Calculated properties

Ge1 Hf1 Si1 Zr1 (Pmmm), at the lattice parameters of ZrTiSiGe by GGA-PBEsol => density of states within about 0.2 eV of the Fermi level 0.385 states/eV per atom, mean Fermi velocity 5.430 10⁵ m/s
Cu2NiMoO6 (R3) by GGA-PBEsol => formation energy -1.1 eV/atom
Cs2 Pd1 S2 (Immm) by HLE17 (remark: doubtful) => hole mass (harmonic mean over directions) 1.668 m_e
Al2 C1 N1 O1 Sc1 (R3̄m) by MACE-MPA-0 (machine-learned potential) => bulk modulus 184 GPa
Al2 Ca2 Li5 (P4/mmm) by r²SCAN => density 1.348 g/cm³, mean distance to the nearest neighbour 2.794 Å, lattice constant a 5.022 Å, mean distance from the Li site to its first shell of neighbours 3.027 Å
TaWAl10 (P312) by HSE06 => density of states within about 0.4 eV of the Fermi level 0.231 states/eV per atom, shear modulus (Hill average) 99.95 GPa, Young's modulus (Hill average) 237.9 GPa, elastic constant C11 250.1 GPa, elastic constant C12 63.78 GPa, elastic constant C13 61.85 GPa
V1 W2 (P2₁/m) by r²SCAN => formation energy -0.1 eV/atom
TiMoCr2N4 (Pmm2), at 4.5 GPa by HSE06 => largest spin moment on one atom 2.826 μB
Al2 Fe9 Ga1 (P3̄m1) by HSE06 => formation energy -0.1 eV/atom
B4 Co1 Fe4 Pd3 (Amm2), at the lattice parameters of Fe₄CoNi₃B₄ by r²SCAN => density of states within about 0.4 eV of the Fermi level 0.449 states/eV per atom, spin polarisation near the Fermi level -36.75 %, largest spin moment on one atom 2.714 μB
Al7 Co1 Nb2 Ti2 (Imm2) by GGA-PBEsol => density of states within about 0.4 eV of the Fermi level 0.623 states/eV per atom, spin polarisation near the Fermi level -1.43 %, largest spin moment on one atom 0.564 μB
Pt3 Te2 (R32) by r²SCAN => lattice constant a 6.755 Å, lattice constant c 8.078 Å, density 13.12 g/cm³, mean distance to the nearest neighbour 2.657 Å, shortest distance from Te to its first shell of neighbours 2.657 Å, longest distance from Te to its first shell of neighbours 2.722 Å
Co1 Ni4 Pt5 (P4/mmm) by PET-OMat-S (machine-learned potential) => volume 13 Å³/atom
Cd2 Pb3 S5 (I4/mmm), -0.75% biaxial strain parallel to (100) by r²SCAN => mean electron effective mass 0.27 m_e
As1 Ba2 Ga1 Pd6 (R3̄m) by optB86b-vdW => density of states within about 0.2 eV of the Fermi level 0.330 states/eV per atom
CdMgSSe (R3m) by HSE06 => volume 26 Å³/atom
C1 Hf4 O1 (Pmm2) by r²SCAN => density 13.02 g/cm³, mean distance to the nearest neighbour 2.231 Å, lattice constant a 7.570 Å, lattice constant b 7.612 Å, lattice constant c 6.569 Å
Hf2 S3 Se3 Ta1 (Cm), at the lattice parameters of TaPt₂S₃Se₃ by r²SCAN+rVV10 => density of states within about 0.2 eV of the Fermi level 0.289 states/eV per atom
Al2 Ga1 P3 (Cc), uniaxial [100] strain of -2% by GGA-PBEsol => calculated band gap 1.2 eV
Br6 Ir1 Zn1 (P3̄) by GGA-PBEsol => density of states within about 0.4 eV of the Fermi level 0.638 states/eV per atom
Hf3IrAu2Al3 (P-62m) by GGA-PBEsol => formation energy -0.8 eV/atom
Hg2 Mg3 Pd4 (P3̄m1) by HSE06 => volume 17 Å³/atom
RuPt6Ni (P4/mmm) by optB88-vdW => density of states within about 0.2 eV of the Fermi level 1.673 states/eV per atom, spin polarisation near the Fermi level -8.51 %, largest spin moment on one atom 0.401 μB
Ag2 Ba1 Mg1 Nb2 O8 (P3̄), at the lattice parameters of BaMgAg₂As₂O₈ by HSE06 => calculated band gap 4.1 eV
Bi2 O8 Ta1 Y1 (Imm2) by GGA-PBEsol => bulk modulus 157 GPa
MgIr2Sn2 (Pmmn) by r²SCAN => formation energy -0.4 eV/atom
Ag2 Au4 Y1 (I4/mmm) by r²SCAN => volume 19 Å³/atom
Ruddlesden–Popper Sr3V2O7 (I4/mmm) by GGA-PBEsol (remark: doubtful) => volume 12 Å³/atom
Cu1 Hf2 Sb3 (P4̄m2) by GGA-PBEsol (remark: doubtful: the k-mesh, or the interpolation on it, may be too coarse) => density of states within about 0.2 eV of the Fermi level 0.565 states/eV per atom
C₆H₆In₂F₂Se₄ (P1̄), P = 1 GPa by HSE06+D3 => lattice constant a 6.400 Å, lattice constant b 6.507 Å, lattice constant c 8.493 Å, density 3.450 g/cm³, mean distance to the nearest neighbour 1.431 Å
Cr1 F6 Hf1 (I4/mmm), AFM, alternating (001) planes by r²SCAN => volume 17 Å³/atom
CuAu-ordered copper indium sulfide (P4̄m2), +0.8% biaxial strain parallel to (001) by r²SCAN+D3(BJ) => energy relative to the unstrained cell 0.543 meV/atom, mean in-plane stress, positive in tension 0.616 GPa